Computed values

When HfAuCoZn (space group #216) is calculated with SCAN (remark: not the ground state), the formation energy is -0.49 eV per atom.
When Sc$_{4}$O$_{2}$SbTe (space group #187) is calculated with PBEsol, the formation energy is -1.86 eV per atom.
We ran MACE-MPA-0 (machine-learned potential) on Li$_{2}$TlPO$_{4}$ (space group #121) and found that its formation energy is -2.14 eV per atom.
We ran LDA on LaAuNiZn (space group #160) and found that its formation energy is -0.47 eV per atom.
When K2NaLiZn2Te4 (space group C222) is calculated with PBEsol, the formation energy is -0.75 eV per atom.
When AuCuGa$_{2}$O$_{4}$ (space group #187) is calculated with mBEEF (remark: doubtful: the cell isn't fully relaxed), the formation energy is -1.42 eV per atom.
We ran PBEsol on NiAlSn (space group #216) and found that its formation energy is -0.39 eV per atom.
When PtNiGeSi (space group #31) is calculated with MACE-MPA-0 (machine-learned potential), the formation energy is -0.48 eV per atom.